{"compound": "α-quartz SiO2", "system": "As_Si–F_i center, ground-state structure at each charge state q", "method": "HSE06", "remark": "the supercell may bias an open shell's anisotropy; a charge isn't stable at this strain; not checked against measurements", "change in formation energy at +2% biaxial strain in the (001) plane (charge +1, Fermi level at the valence band top) [meV]": 13}
{"compound": "zinc-blende SiGe", "space_group": "F-43m", "system": "interstitial Zn, an ordered alloy, in its lowest form at each charge", "method": "HSE06", "remark": "a charge isn't stable at this strain; not checked against measurements", "change in formation energy at +2% biaxial strain in the (001) plane (charge +2, Fermi level at the valence band top) [meV]": 156}
{"compound": "4H-SiC", "space_group": "P63mc", "system": "As on Si's site next to O on C's site, in its lowest form at each charge", "method": "HSE06", "remark": "the pair may not be bound; a charge isn't stable at this strain; not checked against measurements", "change in formation energy at +2% biaxial strain in the (001) plane (charge +3, Fermi level at the valence band top) [meV]": 224, "change in formation energy at -1% strain under uniaxial stress along [100] in the most favourable orientation (charge +3, Fermi level at the valence band top) [meV]": 206, "change in formation energy at +1% strain under uniaxial stress along [100] in the most favourable orientation (charge +3, Fermi level at the valence band top) [meV]": 102}
{"compound": "ferroelectric orthorhombic HfO2", "system": "Ti_Hf–O_i center, ground-state structure at each charge state q", "method": "HSE06", "remark": "it may have changed its form; not checked against measurements", "change in formation energy at +2% biaxial strain in the (001) plane (charge -2, Fermi level at the valence band top) [meV]": -156}
{"compound": "baddeleyite (ZrO2)", "system": "F_i, ground-state structure at each charge state q", "method": "HSE06", "remark": "it may have changed its form; not checked against measurements", "change in formation energy at +2% biaxial strain in the (001) plane (charge -1, Fermi level at the valence band top) [meV]": -76}
{"compound": "beta-Ga2O3", "space_group": "C2/m", "system": "Ti_Ga–O_i center, ground-state structure at each charge state q", "method": "HSE06", "remark": "it may have changed its form; not checked against measurements", "change in formation energy at +2% biaxial strain in the (001) plane (charge +1, Fermi level at the valence band top) [meV]": -175}